{"formula": "tetragonal SrEuTl2", "sg": "P4/mmm", "xc": "r2SCAN", "N(EF) [per eV per atom]": 0.60}
{"formula": "YCuSn", "sg": "Pnma", "xc": "r2SCAN", "ε2^inter(0.5 eV)": 29, "ε2^inter(0.75 eV)": 22, "ε2^inter(1 eV)": 21, "ε2^inter(1.25 eV)": 19, "ε2^inter(1.5 eV)": 26, "ε2^inter(2 eV)": 18}
{"formula": "monoclinic Pd2Ag4Au5", "sg": "C2/m", "xc": "r2SCAN", "plasma frequency [eV]": 6.40, "rms band velocity at the Fermi level [×10⁵ m/s]": 9.70, "ρλ [×10⁻¹⁶ Ω m²]": 11.9, "lowest Drude plasma frequency [eV]": 5.23, "plasma frequency along the direction where it is highest [eV]": 7.62, "resistivity scaling figure of merit ρλ for the best axis [×10⁻¹⁶ Ω m²]": 8.17}
{"formula": "SrVF5", "sg": "P21/c", "xc": "r²SCAN+U", "largest sphere-integrated spin magnetic moment [μ_B]": 1.51, "ΔE (lowest non-altermagnetic order minus lowest altermagnetic order) [meV per magnetic atom]": 0.0}